Formula, Symmetry, System, Theory, Remark, Result
Ga4As3Bi, "Amm2, orthorhombic", Imm2 order, PBEsol, -, heat of formation -0.18 eV atom⁻¹
Eu2PBr, R-3m, -, HSE06, -, highest spin moment of any atom 6.702 Bohr magnetons
ordered Sb0.5P0.5As2Al2, "Imm2, orthorhombic", at 4 GPa, mBEEF, -, DOS within ~0.2 eV of EF 0.238 states/eV per atom
Sr2TiBiO6, R-3, -, AM05, doubtful: it includes the strain energy of another functional's geometry, heat of formation -2.50 eV atom⁻¹